With r²SCAN, we obtain for CSW [C2/m, No. 12] (at 5 GPa) a longest distance from W to its first shell of neighbours of 2.180 Å and a change in volume of -2.017 %.